## ethanethiol (EtSH) on the bare (110) facet of GaSb, molecular adsorption, coverage 0.63 nm⁻²
r2SCAN+rVV10 results
shortest S-Ga bond length between adsorbate and surface: 2.53 angstrom
largest-magnitude change in S-H bond length on adsorption (signed): 0.012 angstrom